Simulation summary

We ran DFT (r2SCAN) on Ca2Au5Al2 (P4/mmm, tetragonal) and found that its electrons per atom (filled shells, Au 5d) is 9.7, its band centre from the Fermi level (filled shells, Au 5d) is -4.96 eV, its electrons per atom (filled shells, Al 3p) is 2.7 and its band centre from the Fermi level (filled shells, Al 3p) is -3.38 eV.
When CaAl2Sb2O7 (R32) is calculated with r2SCAN+SOC, the valence spin splitting is 0.00 meV and the conduction spin splitting is 6 meV.
When Sr2PbSe3 (Immm, orthorhombic) is calculated with r2SCAN+SOC, the valence spin splitting is 0.00 meV, the valence spin splitting coefficient α is 0.00 eV Å, the conduction spin splitting is 0.00 meV and the conduction spin splitting coefficient α is 0.00 eV Å.
When Tl2PaNpO6 (I4/mmm, tetragonal) is calculated with r2SCAN shifted to the HSE06 gap, the refractive index at long wavelengths is 2.23, the electronic permittivity is 4.97, the refractive index at 589 nm is 2.29, the birefringence at long wavelengths is 0.041, the birefringence at 589 nm is 0.045 and the Abbe number is 25.
When LaPd2Al3 (Cmcm, orthorhombic) is calculated with DFT (r2SCAN), the electrons per atom (filled shells, Al 3p) is 2.1 and the band centre from the Fermi level (filled shells, Al 3p) is -3.11 eV.
We ran DFT (r2SCAN) on AuInO2 (P63/mmc) and found that its formation energy is -1.17 eV per atom.
We ran hybrid DFT (HSE06) on Ba3CdRe2O9 (P-3m1) and found that its calculated least direct gap is 1.27 eV.
When ScVSbO6 (C2/c) is calculated with r2SCAN+U, the bulk modulus is 177 GPa.
When RbHClF (Ima2) is calculated with r2SCAN shifted to the HSE06 gap, the refractive index at long wavelengths is 1.50, the electronic permittivity is 2.25, the refractive index at 589 nm is 1.51, the birefringence at long wavelengths is 0.036, the birefringence at 589 nm is 0.037 and the Abbe number is 59.
When La2Ge3 (Immm) is calculated with DFT (r2SCAN), the electrons per atom (filled shells, Ge 4p) is 2.7 and the band centre from the Fermi level (filled shells, Ge 4p) is -2.25 eV.
We ran DFT (r2SCAN) on ScZn3 (Pnma) and found that its unscreened plasma energy of free electrons is 3.91 eV, its least unscreened plasma energy over polarisations is 3.09 eV, its lowest plasmon is 13.36 eV, its plasmonic quality −ε1/ε2 at 633 nm is 0.15, its sunlight absorbed by an opaque piece is 39 % and its daylight through a 10 nm film is 21 %.
We ran DFT (r2SCAN) on Co4NiGa5 (P4/mmm, tetragonal) and found that its bulk modulus is 181 GPa.
We ran DFT (r2SCAN) on Tb3Se4 (I-43d) and found that its electrons per atom (filled shells, Tb 5d) is 2.0, its electrons per atom (filled shells, Se 4p) is 4.6 and its band centre from the Fermi level (filled shells, Se 4p) is -4.87 eV.
When TlSrTeI (R3m, rhombohedral) is calculated with r2SCAN+rVV10, the band centre from the valence band top (filled shells, Te 5p) is -1.19 eV, the electrons per atom (filled shells, I 5p) is 5.6 and the band centre from the valence band top (filled shells, I 5p) is -2.56 eV.
When CaInGa6 (Pmm2, orthorhombic) is calculated with DFT (r2SCAN), the bulk modulus is 53 GPa.
We ran DFT (r2SCAN) on Pd2Pt2Sn (C2/m) and found that its resistivity times mean free path along worst axis is 10.9 ×10⁻¹⁶ Ω m².
When PtSe2 (R-3m, rhombohedral) is calculated with r2SCAN+rVV10, the bulk over shear modulus is 1.84, the longitudinal sound speed is 2.93 km/s, the transverse sound speed is 1.65 km/s, the mean sound speed is 1.83 km/s, the Debye temperature is 195 K and the minimum lattice thermal conductivity is 0.44 W/(m K).
We ran DFT (r2SCAN) on Ba3In2 (C2/c) and found that its field gradient Vzz (In) is -4.91 ×10²¹ V/m², its field gradient's asymmetry (In) is 0.73, its quadrupole coupling size (In) is 91.6 MHz and its highest NQR line (In) is 14.6 MHz.
When K2RaMnV2O8 (P-3m1, trigonal) is calculated with r2SCAN+U, the mean spins with what they induce (Mn) is 5 μB.
When Cu2PdF8 (C2/m, monoclinic) is calculated with hybrid DFT (HSE06), the sizes of the largest moments within atomic spheres (Cu) is 0.80 μB and the sizes of the largest moments within atomic spheres (F) is 0.12 μB.
We ran r2SCAN+U on Cs2BaNp2O7 (I4/mmm, tetragonal) and found that its sizes of spin moments (with spin-orbit coupling, Np) is 1.63 μB.
When Ti2MoSi2 (P4/mbm) is calculated with DFT (r2SCAN), the electrons per atom (filled shells, Ti 3d) is 3.0, the band centre from the Fermi level (filled shells, Ti 3d) is -2.21 eV, the electrons per atom (filled shells, Mo 4d) is 5.4, the band centre from the Fermi level (filled shells, Mo 4d) is -2.26 eV, the electrons per atom (filled shells, Si 3p) is 3.0 and the band centre from the Fermi level (filled shells, Si 3p) is -3.78 eV.
When Cs2RbAu3Sb2 (R-3m, rhombohedral) is calculated with r2SCAN+rVV10, the mean Bader charge (Cs) is 0.72 e, the mean Bader charge (Rb) is 0.81 e, the mean Bader charge (Au) is -0.54 e and the mean Bader charge (Sb) is -0.32 e.
We ran DFT (r2SCAN) on Y3GeO5(OH)3 (P21/m, monoclinic) and found that its electrons per atom (filled shells, Y 4d) is 1.1, its band centre from the valence band top (filled shells, Y 4d) is -2.46 eV, its electrons per atom (filled shells, Ge 4s) is 0.6, its band centre from the valence band top (filled shells, Ge 4s) is -6.53 eV, its electrons per atom (filled shells, Ge 4p) is 0.9 and its band centre from the valence band top (filled shells, Ge 4p) is -3.72 eV.